We ran DFT-HSE06 on oxygen vacancy with incorporated sulfur near the interface between amorphous SiO₂ and the amorphous InGaZnO₄ beneath it (5.6 Å deep in a-SiO₂, measured from interface 1) (remark: one site in one model) and found that its net spin magnetic moment in charge state 0 is 0.00 μ_B, its nearest-neighbour distance of the S atom (S–Si), q = 0 is 2.079 Å and its IAO partial charge on S (charge state 0) is -0.44 e.
We ran DFT-r2SCAN on an O atom (bonded to 4 Zn at 1.89 to 1.98 Å) in indium zinc oxide (amorphous, 1 In per 5 Zn) (non-defective cell, melt-quench realization 3) (remark: such values missed their lab check; a learned potential made the glass) and found that its ¹⁷O quadrupolar coupling constant C_Q is -1.25 MHz and its quadrupole asymmetry parameter η is 0.43.
When an In atom (bonded to 5 O; 3.87 Å from the defect) at an O vacancy holding one H (charge +1; as H on metal; the missing O was bonded to 3 In; nearest metals In at 2.0 Å, In at 2.3 Å, In at 2.3 Å, Zn at 3.0 Å and In at 3.4 Å) in amorphous In-Zn oxide (In:Zn = 5:1) is calculated with HSE06 on r2SCAN geometries (remark: such values missed their lab check, which had only other elements; a learned potential made the glass), the ¹¹⁵In quadrupole coupling C_Q (eQV_zz/h) is 180 MHz.
We ran DFT-HSE06 on Ti substituting for Si in a stack of a-HfO₂ and a-SiO₂ between TiN(001) electrodes, with 1.7 extra O per nm² (2.8 Å from the electrode's outer plane at interface 2 (with the amorphous SiO2), at a site bonded to 4 O, 8.6×10¹³ per cm²) (remark: one site in one model) and found that its number of electrons transferred from the defect to the electrode (Bader) is 0.02 and its net atomic charge of Ti from Bader analysis is 2.33 e.
We ran DFT-r2SCAN on an O atom (bonded to 3 Ga; 2.64 Å from the defect) at an O vacancy (charge +2; the missing O was bonded to 3 Ga; nearest metals Ga at 2.1 Å, Ga at 2.6 Å, Ga at 2.7 Å, Ga at 2.9 Å and Ga at 3.8 Å) in gallium zinc oxide (amorphous, 5 Ga per 1 Zn) (remark: such values missed their lab check; a learned potential made the glass; includes a lasting rearrangement of the glass) and found that its ¹⁷O quadrupolar coupling constant C_Q is 5.04 MHz and its quadrupole asymmetry parameter η is 0.44.
We ran RPBE//rev-vdW-DF2 on the reaction Rh(MeCp)(chd)* + O* → Rh(cyclo[CH2CHCHCHCHCH])(MeCp)* + OH* on Rh(111) precovered with 7.6 O per nm² (1.57 nm² cell, chd: 1,3-cyclohexadiene) (remark: includes a transfer of charge that depends on the cell, and is probably overstated; the layer has a lower arrangement that the search missed; the layer rearranges into a higher form than its reference, and a lower one may exist; the search may have missed a lower arrangement of the layer) and found that its activation energy relative to the separately adsorbed reactants is 0.64 eV.
We ran DFT-r2SCAN on Al_{Zn} in cubic ZnTe (net charge +1 e) and found that its radial distance R of the 4 nearest Te atoms from Al is 2.64 Å and its stretching force constant between aluminum and each of its 4 nearest tellurium atoms is 4.8 eV/Å².
When one impact of a neutral 50 eV Ar atom on bare amorphous Al2O3 (incident along the normal, on a line that passes 0.83 Å from O 1.5 Å below the top and 1.21 Å from Al 1.9 Å below the top, slab at 0 K, depths below the host's highest atom, negative above it) is calculated with r2SCAN molecular dynamics (remark: one trajectory, not a mean; a learned potential made the glass), the distance from the projectile to the nearest atom at 26.5 fs is 1.77 Å, the distance from the projectile to the nearest atom at 36.1 fs is 2.01 Å, the distance from the projectile to the nearest atom at 70.1 fs is 2.28 Å, the distance from the projectile to the nearest atom at 113.7 fs is 2.55 Å, the distance from the projectile to the nearest atom at 217.4 fs is 2.34 Å and the distance from the projectile to the nearest atom at 298.7 fs is 2.62 Å.